Relaxed structures from a DFT study of a regular O atom (as a self-trapping site) near the interface of amorphous Al2O3 on amorphous InGa3Zn2O8

They can include metastable forms and reference structures, such as a clean host or a free molecule. Learned potentials proposed many of the starting structures, and made any amorphous part.

A periodic cell (52 Al, 30 Ga, 10 In, 158 O and 20 Zn atoms, charge +2), relaxed in HSE06:
270
Lattice="11 0 0 0 11 0 0 0 25.3497" pbc="T T T"
O 7.88 9.373 0.213
Ga 8.346 3.914 0.25
O 0.288 9.907 0.274
In 2.529 3.894 0.397
O 5.583 7.162 0.6
Zn 7.541 0.314 0.657
Zn 3.6 0.683 0.691
Ga 5.533 5.226 0.949
Ga 9.592 9.092 0.931
Ga 3.419 7.323 1.003
O 3.677 5.458 1.129
O 8.947 5.487 1.09
O 5.81 3.21 1.193
In 10.979 6.19 1.233
O 1.511 7.72 1.186
O 9.024 2.849 1.593
O 0.368 1 1.746
O 2.986 2.313 1.673
Zn 10.97 2.888 1.674
O 3.293 10.115 1.752
Zn 1.445 9.707 1.897
O 8.999 10.549 2.127
O 6.298 0.368 2.166
O 0.756 4.504 2.345
O 9.875 7.789 2.32
Ga 6.057 2.105 2.608
Zn 8.295 6.402 2.735
O 5.99 5.543 2.77
O 3.952 7.806 2.752
O 7.239 8.015 3
Ga 10.295 0.391 3.136
Zn 8.735 3.631 3.294
Ga 5.627 7.309 3.353
In 7.301 10.016 3.436
Ga 2.834 2.032 3.456
Ga 3.864 9.902 3.464
O 0.378 9.843 3.594
O 4.662 2.55 3.849
O 7.29 2.448 3.931
Zn 4.776 4.58 3.881
O 0.954 6.745 3.9
Ga 10.703 8.088 3.956
O 2.872 0.373 4.143
Ga 1.273 4.846 4.088
O 10.005 1.852 4.276
O 8.702 5.237 4.266
Zn 2.796 7.167 4.287
O 5.443 9.751 4.371
O 1.784 2.997 4.568
O 3.137 5.254 4.703
O 8.623 10.676 4.931
O 2.992 8.931 5.015
Zn 1.611 10.336 5.122
Ga 8.297 1.512 5.21
O 5.216 7.241 5.18
Ga 5.469 2.458 5.564
O 5.894 4.268 5.601
O 10.015 8.022 5.625
O 0.522 4.713 5.826
Zn 10.694 2.92 5.869
Ga 4.649 8.87 5.975
O 6.641 1.171 6.126
In 7.801 4.958 6.151
Zn 4.765 5.857 6.369
O 8.745 2.872 6.48
In 2.425 3.864 6.537
Zn 10.734 6.35 6.587
O 4.04 2.463 6.742
In 9.091 9.567 6.689
O 0.587 10.304 6.699
O 4.551 10.456 6.99
O 7.074 9.168 7.227
O 0.942 2.491 7.448
O 9.136 5.751 7.434
Ga 6.323 10.828 7.403
O 1.301 7.078 7.498
O 6.273 6.014 7.626
O 3.635 5.108 7.737
Zn 1.476 0.619 7.776
O 4.224 8.053 7.771
Ga 0.844 8.776 7.798
O 8.817 0.265 8.06
Ga 4.43 1.918 8.447
In 8.025 2.232 8.461
O 10.093 8.89 8.477
O 6.118 1.187 8.707
Zn 2.87 6.745 8.697
Ga 3.858 9.799 8.659
In 6.165 7.833 8.793
O 3.135 0.736 8.881
Ga 5.375 4.839 8.927
O 2.042 9.511 8.932
O 7.088 4.04 8.983
Ga 0.344 2.76 9.224
Zn 8.764 5.165 9.225
O 9.614 3.24 9.503
O 5.479 9.714 9.62
O 0.24 0.883 9.678
O 4.472 3.299 9.651
O 1.609 3.963 9.82
Ga 9.582 10.937 9.756
O 7.786 7.258 9.942
Ga 9.489 7.919 9.916
O 4.857 6.313 9.954
O 10.104 6.252 10.304
Zn 1.916 0.064 10.371
O 8.213 1.016 10.545
Zn 6.286 0.256 10.575
O 2.161 6.926 10.649
Ga 3.067 3.35 10.832
O 9.763 9.483 10.979
In 0.757 5.432 11.148
O 2.974 9.825 11.358
O 2.428 1.767 11.537
In 9.125 2.584 11.658
Zn 7.799 6.306 11.749
Ga 4.397 6.378 11.751
Ga 2.202 8.304 11.915
O 10.965 3.546 11.954
O 3.545 4.67 12.039
O 5.319 1.032 12.075
O 8.204 4.454 12.146
O 6.046 6.923 12.398
Zn 3.682 0.162 12.552
O 10.3 1.12 12.838
Ga 1.084 1.564 12.839
Ga 9.841 9.088 12.824
O 8.479 7.84 12.948
O 3.481 7.468 12.998
O 0.623 8.32 12.984
O 0.629 5.638 13.261
Ga 6.187 1.864 13.423
O 1.971 0.09 13.539
Ga 6.722 8.245 13.531
O 8.032 2.116 13.62
O 5.996 3.673 13.688
Al 0.046 4.054 13.662
Al 7.826 4.082 13.836
Zn 4.125 4.151 13.771
O 6.562 10.035 13.791
O 1.284 2.878 14.082
Al 0.718 7.043 14.257
O 9.723 10.028 14.399
Ga 9.45 0.954 14.578
O 9.558 4.04 14.6
O 7.514 5.594 14.805
Al 3.742 7.491 14.833
O 4.221 5.705 15.034
O 5.532 1.36 15.129
O 5.794 7.61 15.097
O 3.369 9.299 15.09
Al 2.011 10.475 15.16
O 2.093 6.772 15.27
O 10.344 7.277 15.3
Al 6.497 10.845 15.323
O 3.313 3.426 15.507
Al 5.895 5.787 15.629
Al 8.794 6.486 15.729
O 8.097 0.368 15.908
O 10.563 1.904 15.892
Al 1.471 2.509 15.852
Al 2.581 5.12 15.891
Al 9.97 8.993 15.871
O 2.314 0.954 16.059
O 8.31 8.215 16.098
O 0.681 9.655 16.058
Al 4.821 2.699 16.171
O 0.883 4.276 16.166
Al 9.888 3.571 16.391
O 5.859 4.124 16.489
O 5.771 9.805 16.526
Al 6.628 8.213 16.725
Al 4.099 9.369 16.712
O 8.177 2.875 16.944
O 9.061 5.19 16.945
O 4.1 7.658 16.996
O 6.75 6.373 17.178
Al 7.388 4.414 17.35
Al 8.073 1.216 17.469
O 2.71 5.315 17.633
O 4.396 1.946 17.669
O 2.955 10.19 17.656
O 1.625 2.518 17.82
Al 1.186 9.618 17.79
Al 2.768 1.025 17.925
Al 2.952 6.988 18.139
O 10.392 3.464 18.23
Al 1.25 4.334 18.202
O 10.289 9.104 18.179
O 6.642 0.627 18.326
O 1.489 7.956 18.267
O 9.453 0.811 18.503
O 6.927 8.533 18.46
O 0.978 0.192 18.621
Al 0.018 1.802 18.569
O 0.211 5.74 18.616
Al 9.551 5.044 18.949
Al 7.332 6.827 18.92
Al 10.826 7.447 18.945
O 7.595 4.768 19.079
O 9.082 6.856 19.106
Al 5.235 1.571 19.212
Al 6.476 10.077 19.342
Al 9.552 10.249 19.37
O 3.482 0.945 19.67
O 4.843 9.326 19.701
O 3.577 6.806 19.767
O 1.953 4.249 20.022
O 6.064 6.428 20.104
O 6.067 2.878 20.177
O 8.035 10.055 20.237
O 0.549 1.882 20.287
Al 1.082 0.138 20.494
Al 6.248 4.667 20.514
O 5.768 0.433 20.59
Al 4.976 7.782 20.636
O 2.226 9.741 20.619
O 9.863 4.705 20.681
Al 3.029 5.467 20.742
O 0.252 7.473 20.701
Al 3.909 10.513 20.678
O 10.531 10.305 20.804
Al 1.421 3.036 21.211
O 4.444 4.603 21.38
Al 6.68 1.717 21.541
Al 0.116 5.766 21.554
Al 1.827 8.189 21.554
O 6.35 8.548 21.637
O 1.88 6.286 21.831
O 8.352 2.369 21.941
O 3.687 8.159 21.909
Al 7.693 9.623 21.925
O 7.269 4.886 22.029
Al 8.922 4.194 22.097
O 2.777 2.441 22.242
O 1.102 0.385 22.29
O 0.561 4.02 22.378
O 4.003 10.926 22.493
Al 4.224 3.376 22.645
Al 10.706 10.204 22.623
O 9.179 9.079 22.746
O 7.111 0.137 22.771
O 9.872 5.981 22.822
O 5.708 2.447 22.851
Al 2.571 0.823 23.046
O 0.894 8.821 23.041
Al 6.679 5.78 23.437
O 5.101 6.426 23.376
Al 9.347 7.476 23.55
Al 4.3 7.95 23.518
Al 5.465 10.849 23.526
Al 8.749 1.711 23.552
O 10.066 0.555 23.903
O 9.348 3.594 23.897
Al 0.117 3.981 24.049
O 7.667 7.13 24.012
O 5.496 9.165 24.114
O 4.117 3.511 24.404
O 2.964 8.032 24.647
O 2.175 0.562 24.703
Al 5.763 2.604 24.758
O 6.711 4.6 24.808
Al 1.128 8.404 24.793
O 5.184 0.877 24.922
O 7.586 1.955 24.872
O 0.971 5.175 24.993
O 10.351 7.714 24.989
Al 6.68 8.209 25.048
O 0.61 2.623 25.07
Al 0.475 0.768 25.24

A periodic cell (104 Al, 60 Ga, 20 In, 316 O and 40 Zn atoms, charge +1, net moment 1 μB), relaxed in HSE06:
540
Lattice="11 11 0 -11 11 0 0 0 25.3497" pbc="T T T"
O -3.134 9.362 0.22
O 7.86 9.368 0.21
Ga -2.616 14.941 0.225
Ga -2.669 3.956 0.279
O 0.273 9.895 0.271
O 0.29 20.921 0.274
In 2.537 3.896 0.398
In 2.525 14.906 0.407
O -5.394 7.196 0.697
O 5.582 7.215 0.653
Zn -3.47 11.307 0.697
Zn 7.525 11.308 0.651
Zn -7.387 11.686 0.68
Zn 3.568 11.693 0.684
Ga -1.422 9.084 0.927
Ga -5.463 16.246 0.938
Ga 5.535 16.252 0.948
Ga -1.414 20.098 0.927
Ga 3.44 7.342 1
Ga 3.447 18.343 0.982
O -2.049 5.509 1.124
O 3.683 5.472 1.113
O -2.044 16.496 1.149
O 3.683 16.472 1.119
In -0.012 6.202 1.25
O 1.518 7.727 1.18
O -5.219 14.187 1.192
O 5.799 14.196 1.193
In -0.016 17.195 1.244
O 1.518 18.724 1.181
O -2.005 2.871 1.611
O -2.014 13.86 1.598
O 0.352 1.017 1.749
Zn -0.056 2.901 1.677
O -7.717 10.13 1.748
O 3.283 10.115 1.737
O 0.339 11.986 1.73
O -8.021 13.31 1.675
O 2.966 13.314 1.676
Zn -0.065 13.877 1.654
Zn -9.557 9.689 1.894
Zn 1.431 9.718 1.889
O -2.024 10.541 2.14
O 8.986 10.553 2.124
O -4.725 11.356 2.191
O 6.293 11.364 2.172
O 0.75 4.503 2.345
O -1.125 7.799 2.327
O 0.75 15.481 2.338
O -1.125 18.811 2.327
Ga -4.956 13.103 2.611
Ga 6.048 13.102 2.611
O -5.01 5.524 2.781
Zn -2.7 6.409 2.772
O -7.065 7.823 2.75
O 3.938 7.82 2.76
O -5.017 16.538 2.767
Zn -2.694 17.424 2.765
O -3.752 8.005 3.095
O 7.243 8.016 3.068
Ga -0.719 11.39 3.133
Ga 10.285 11.394 3.132
Zn -2.288 3.643 3.321
Ga -5.387 7.3 3.327
Ga 5.618 7.306 3.341
Zn -2.314 14.677 3.278
Ga -7.149 9.891 3.46
Ga 3.849 9.885 3.453
In -3.716 10.012 3.471
In 7.289 10.021 3.45
Ga -8.172 13.029 3.458
Ga 2.828 13.031 3.461
O 0.37 9.848 3.594
O 0.373 20.853 3.59
O 0.946 6.746 3.893
O -3.719 13.45 3.933
O 7.276 13.44 3.943
O 4.656 13.548 3.853
O -6.346 13.554 3.855
Zn -6.223 15.589 3.894
Zn 4.776 15.587 3.906
O 0.944 17.737 3.881
Ga -0.296 8.093 3.966
Ga -0.29 19.092 3.96
Ga 1.268 4.837 4.084
O -8.129 11.37 4.144
O 2.862 11.362 4.125
Ga 1.262 15.827 4.076
O -1.006 1.854 4.277
O -2.307 5.239 4.304
Zn 2.799 7.151 4.3
O -0.998 12.841 4.282
O -2.317 16.248 4.3
Zn 2.799 18.144 4.284
O -5.581 9.754 4.39
O 5.424 9.758 4.375
O 1.763 2.973 4.573
O 1.761 13.964 4.579
O 3.108 5.229 4.662
O 3.102 16.22 4.658
O 8.625 10.676 4.937
O -8.048 8.923 5.009
O 2.963 8.928 5.014
O -2.384 10.678 4.95
O -5.864 7.219 5.149
Zn -9.4 10.348 5.119
Zn 1.6 10.345 5.119
O 5.155 7.227 5.159
Ga -2.7 12.522 5.208
Ga 8.298 12.513 5.219
O -0.975 8.032 5.639
Ga -5.527 13.465 5.561
Ga 5.478 13.459 5.562
O -5.1 15.27 5.609
O 5.902 15.265 5.617
O -0.973 19.027 5.631
O 0.524 4.71 5.822
O 0.519 15.706 5.816
Zn -0.308 2.924 5.876
Zn -0.307 13.917 5.87
Ga -6.397 8.847 5.965
Ga 4.619 8.858 5.964
O -4.364 12.166 6.114
O 6.639 12.16 6.123
In -3.201 4.988 6.207
In -3.2 15.985 6.202
Zn 4.798 5.861 6.412
Zn 4.798 16.863 6.417
O -2.253 2.86 6.495
In 2.433 3.864 6.523
O -2.255 13.862 6.493
In 2.431 14.868 6.52
Zn -0.255 6.346 6.593
Zn -0.257 17.342 6.587
In -1.892 9.581 6.707
In 9.104 9.573 6.696
O 0.589 10.304 6.707
O 4.043 13.449 6.735
O -6.956 13.45 6.739
O 0.583 21.305 6.703
O -6.471 10.439 6.985
O 4.538 10.446 6.985
O -3.91 9.182 7.238
O 7.086 9.175 7.227
Ga -4.703 10.822 7.37
Ga 6.306 10.82 7.389
O 0.951 2.483 7.451
O -1.819 5.727 7.465
O 1.311 7.078 7.5
O 0.952 13.484 7.453
O -1.822 16.73 7.464
O 1.313 18.075 7.488
O 3.615 5.094 7.731
O -4.697 6.013 7.656
O 3.614 16.095 7.733
O -4.698 17.006 7.654
O -6.783 8.045 7.773
O 4.219 8.05 7.772
Ga 0.852 8.771 7.802
Zn -9.508 11.611 7.778
Zn 1.495 11.615 7.777
Ga 0.852 19.768 7.791
O -2.134 11.27 8.081
O 8.848 11.262 8.077
Ga -6.562 12.921 8.448
Ga 4.437 12.926 8.445
O -0.893 8.881 8.495
In -2.965 13.213 8.476
In 8.034 13.22 8.477
O -0.897 19.866 8.473
Zn 2.877 6.709 8.695
Ga -7.143 9.781 8.661
Ga 3.861 9.785 8.657
O -4.882 12.161 8.697
O 6.119 12.171 8.702
Zn 2.871 17.708 8.693
In -4.828 7.826 8.781
In 6.17 7.821 8.773
O -8.962 9.522 8.926
O 2.045 9.522 8.932
O -7.856 11.739 8.889
O 3.147 11.74 8.888
Ga -5.556 15.831 8.945
Ga 5.449 15.836 8.949
O -3.879 3.993 9.069
O -3.883 14.985 9.067
Ga 0.365 2.749 9.225
Zn -2.223 5.136 9.236
Ga 0.364 13.745 9.226
Zn -2.224 16.121 9.229
O -1.36 3.217 9.522
O -1.361 14.212 9.526
O -5.535 9.694 9.634
O 5.478 9.702 9.621
O 4.486 14.304 9.649
O 0.256 0.877 9.697
O 0.26 11.878 9.707
O -6.516 14.299 9.652
O 1.611 3.96 9.839
Ga -1.399 10.934 9.783
Ga 9.595 10.939 9.776
O 1.609 14.959 9.841
Ga -1.507 7.921 9.935
Ga -1.513 18.908 9.908
O -6.136 6.3 9.968
O 4.852 6.297 9.959
O -3.221 7.312 9.975
O -3.228 18.306 9.968
O -0.929 6.246 10.357
Zn -9.07 11.059 10.375
Zn 1.932 11.056 10.376
O -0.936 17.237 10.353
O 2.127 6.924 10.649
Zn -4.714 11.237 10.566
Zn 6.29 11.243 10.566
O -2.785 11.996 10.564
O 8.218 12.003 10.562
O 2.12 17.92 10.636
Ga 3.079 3.349 10.83
Ga 3.085 14.356 10.83
O -1.206 9.481 11.006
O -1.213 20.473 10.978
In 0.745 5.425 11.169
In 0.739 16.417 11.161
O -8.028 9.812 11.364
O 2.977 9.811 11.367
O -8.557 12.764 11.545
O 2.446 12.771 11.54
In -1.867 2.591 11.659
In -1.871 13.576 11.665
Zn -3.171 17.3 11.738
Zn -3.164 6.315 11.752
Ga 4.422 6.363 11.757
Ga 4.44 17.366 11.768
Ga 2.2 8.29 11.922
Ga 2.207 19.282 11.908
O -0.03 3.551 11.979
O 3.554 4.663 12.046
O -0.027 14.527 11.989
O 3.565 15.667 12.047
O -5.673 12.015 12.079
O 5.327 12.024 12.073
O -2.789 4.455 12.156
O -2.782 15.447 12.158
O -4.923 6.911 12.422
O 6.067 6.898 12.407
Zn 3.682 11.166 12.545
Zn -7.312 11.147 12.558
O -0.691 1.113 12.834
Ga 1.095 1.552 12.841
O -0.698 12.097 12.846
Ga 1.081 12.57 12.826
Ga -1.146 20.079 12.819
Ga -1.143 9.101 12.861
O 3.495 7.458 12.991
O -2.5 7.846 12.972
O 0.633 8.322 13.014
O 3.496 18.46 12.992
O -2.507 18.833 12.953
O 0.631 19.31 12.989
O 0.619 5.643 13.289
O 0.63 16.63 13.273
Ga -4.804 12.849 13.426
Ga 6.192 12.863 13.417
Ga 6.734 8.233 13.528
O -9.02 11.077 13.548
O 1.976 11.095 13.531
Ga -4.256 8.241 13.555
O -2.962 13.108 13.63
O 8.035 13.105 13.617
Al 0.056 4.05 13.693
O -4.996 14.661 13.686
O 6.002 14.669 13.691
Al 0.061 15.046 13.702
Al -3.17 4.087 13.841
Zn 4.134 4.136 13.774
O -4.429 10.033 13.802
O 6.569 10.024 13.785
Al -3.169 15.077 13.841
Zn 4.128 15.145 13.783
O 1.292 2.861 14.084
O 1.3 13.861 14.087
Al 0.704 7.048 14.289
Al 0.723 18.038 14.263
O -1.27 10.024 14.448
O 9.721 10.023 14.391
O -1.448 4.018 14.604
Ga -1.544 11.943 14.595
Ga 9.453 11.949 14.571
O -1.445 15.034 14.615
O -3.483 5.601 14.806
Al -7.246 7.49 14.836
Al 3.745 7.484 14.824
O -3.486 16.594 14.804
O 4.223 5.699 15.028
O 4.226 16.702 15.037
O -5.211 7.609 15.104
O 5.79 7.608 15.092
O -7.625 9.289 15.107
O 3.377 9.295 15.078
Al 2.022 10.48 15.15
O -5.469 12.356 15.132
O 5.536 12.357 15.125
Al -8.978 10.47 15.179
O 2.1 6.77 15.273
O -0.658 7.281 15.347
Al -4.506 10.839 15.337
Al 6.499 10.841 15.313
O 2.104 17.772 15.266
O -0.653 18.272 15.302
O 3.32 3.421 15.503
O 3.322 14.424 15.513
Al -5.1 5.789 15.636
Al -5.104 16.783 15.628
Al -2.203 17.479 15.733
Al -2.223 6.5 15.759
O -0.444 1.893 15.895
Al 1.466 2.503 15.855
Al 2.574 5.106 15.879
O -2.912 11.375 15.92
O 8.098 11.359 15.904
O -0.434 12.903 15.899
Al 1.48 13.511 15.858
Al 2.578 16.12 15.898
Al -1.027 19.99 15.865
Al -1.023 8.996 15.955
O 0.712 9.653 16.048
O 0.876 4.268 16.128
O -2.708 8.226 16.105
O -8.684 11.96 16.058
O 2.326 11.954 16.059
O 0.884 15.276 16.131
O -2.688 19.213 16.085
O 0.671 20.662 16.059
Al -6.181 13.692 16.18
Al 4.828 13.697 16.175
Al -1.122 3.564 16.393
Al -1.114 14.568 16.408
O -5.239 9.802 16.53
O 5.769 9.803 16.513
O -5.142 15.122 16.489
O 5.863 15.123 16.489
Al 6.631 8.214 16.713
Al -6.905 9.357 16.745
Al 4.1 9.361 16.702
Al -4.384 8.215 16.751
O -2.833 2.865 16.946
O -1.951 5.175 16.939
O -1.955 16.181 16.947
O -6.891 7.646 17.014
O 4.091 7.653 16.997
O -2.831 13.871 16.972
O -4.244 6.371 17.178
O -4.263 17.382 17.173
Al -3.614 4.409 17.364
Al -3.62 15.411 17.365
Al -2.94 12.209 17.488
Al 8.074 12.206 17.466
O 2.703 5.296 17.618
O -8.072 10.195 17.64
O 2.713 16.309 17.636
O 2.977 10.191 17.658
O -6.61 12.942 17.676
O 4.407 12.949 17.676
O 1.62 2.522 17.814
Al 1.211 9.623 17.775
O 1.634 13.527 17.815
Al 1.173 20.616 17.799
Al -8.238 12.021 17.933
Al 2.777 12.026 17.926
Al 2.922 6.97 18.113
O -0.725 9.112 18.105
O -0.614 3.458 18.221
Al 1.238 4.336 18.215
O -0.603 14.464 18.231
Al 1.258 15.347 18.24
Al 2.955 17.98 18.162
O 1.492 18.951 18.234
O -0.705 20.113 18.197
O 1.484 7.964 18.252
O -4.369 11.612 18.334
O 6.641 11.62 18.317
O 6.929 8.547 18.438
O -4.087 8.529 18.479
O -1.537 11.814 18.491
O 9.436 11.801 18.518
Al 0.007 1.8 18.567
O 0.204 5.745 18.56
O -10.034 11.201 18.619
O 0.991 11.193 18.606
Al 0.025 12.804 18.566
O 0.207 16.742 18.588
Al -1.445 5.067 18.934
Al -3.67 6.828 18.938
Al -3.654 17.842 18.907
Al -0.171 7.437 18.956
Al -1.436 16.069 18.957
Al -0.155 18.443 18.966
O -3.404 4.769 19.085
O -1.925 6.867 19.08
O -3.439 15.813 19.084
O -1.919 17.868 19.087
Al -5.769 12.545 19.219
Al 5.242 12.576 19.227
Al 6.474 10.086 19.325
Al -1.439 10.246 19.344
Al -4.53 10.063 19.403
Al 9.542 10.236 19.388
O 3.543 6.771 19.744
O 4.881 9.316 19.748
O -6.191 9.362 19.655
O -7.501 11.918 19.677
O 3.498 11.934 19.669
O 3.561 17.811 19.789
O 1.933 4.243 20.025
O 1.952 15.258 20.041
O -4.949 6.425 20.101
O 6.091 6.51 20.141
O -4.941 13.921 20.126
O -2.932 10.067 20.224
O 6.082 13.88 20.183
O 0.54 1.891 20.279
O 8.016 9.981 20.25
O 0.566 12.876 20.278
Al 1.089 11.131 20.486
Al -9.948 11.151 20.498
Al -4.754 15.711 20.521
Al 6.233 15.678 20.531
Al 4.868 7.747 20.582
Al -6.003 7.829 20.634
O -8.842 9.738 20.596
O 2.229 9.727 20.607
O 5.796 11.44 20.591
O -5.161 11.473 20.63
O -1.123 4.737 20.663
O 0.263 7.484 20.686
Al -7.162 10.444 20.682
Al 3.897 10.497 20.68
O -1.14 15.712 20.682
O 0.268 18.506 20.687
Al 2.998 5.453 20.771
O -0.453 10.293 20.773
Al 3.022 16.486 20.797
O -0.519 21.375 20.841
Al 1.399 3.041 21.22
Al 1.393 14.054 21.221
O 4.455 4.61 21.349
O 4.447 15.585 21.379
Al 0.137 5.814 21.527
Al 1.806 8.141 21.535
Al -4.329 12.836 21.469
Al 0.136 16.832 21.529
Al 1.806 19.15 21.54
O -4.656 8.586 21.596
Al 6.691 12.74 21.556
O 6.441 8.47 21.773
O 1.896 6.237 21.901
O 3.696 8.15 21.892
O -7.324 8.235 21.879
Al -3.292 9.557 21.885
O 1.896 17.255 21.915
O -3.727 4.896 22.039
Al 7.764 9.694 21.969
O -2.653 13.341 21.98
O 8.365 13.393 21.971
O -3.719 15.873 22.026
Al -2.045 4.256 22.104
Al -2.036 15.197 22.143
O 2.757 13.448 22.248
O -8.219 13.474 22.239
O -9.881 11.414 22.29
O 1.096 11.365 22.282
O 0.501 3.981 22.384
O 0.497 14.992 22.385
O -6.991 10.945 22.473
O 3.991 10.94 22.483
Al -0.286 10.155 22.59
Al -6.767 14.407 22.643
Al -0.265 21.231 22.646
O -1.804 9.023 22.708
Al 4.211 14.379 22.653
O -1.13 5.96 22.817
O 7.084 11.14 22.768
O -5.28 13.468 22.835
O -1.108 17.066 22.769
O -1.8 20.123 22.803
O -3.79 11.079 22.855
O 5.697 13.444 22.862
O 0.907 8.8 23.038
Al 2.552 11.83 23.04
Al -8.408 11.852 23.041
O 0.899 19.843 23.049
Al -4.363 5.788 23.435
O -5.933 6.406 23.413
O 5.103 6.354 23.402
Al -4.316 16.754 23.445
Al 4.28 7.847 23.497
Al -6.713 7.931 23.474
Al -5.527 10.812 23.504
Al 5.444 10.844 23.512
Al -2.481 12.334 23.458
Al -1.668 7.45 23.554
Al 8.795 12.79 23.592
Al -1.644 18.493 23.559
O -1.657 3.622 23.946
O -0.975 11.459 23.865
O 10.084 11.597 23.92
O -1.676 14.803 23.939
O -3.346 7.118 24.025
O 5.535 9.107 23.968
O -3.317 18.103 24.033
Al 0.119 4.003 24.062
O -5.537 9.155 24.132
Al 0.09 14.98 24.06
O -6.882 14.495 24.404
O 4.102 14.474 24.418
O -8.035 8.04 24.637
O 2.976 8.039 24.644
O -8.82 11.589 24.697
O 2.148 11.561 24.695
O -4.295 4.612 24.827
Al 1.128 8.392 24.787
Al -5.226 13.595 24.76
Al 5.755 13.585 24.767
O -4.291 15.593 24.839
Al 1.137 19.408 24.787
O 5.178 11.841 24.928
O -5.817 11.867 24.888
O -3.409 12.907 24.86
O 7.577 12.944 24.874
O 0.978 5.192 25.004
O -0.655 7.701 24.987
Al -4.349 8.202 25.05
Al 6.674 8.189 25.031
O 0.971 16.155 25.013
O -0.649 18.723 25.006
O 0.613 2.645 25.088
O 0.549 13.596 25.058
Al 0.486 0.786 25.25
Al 0.432 11.754 25.211
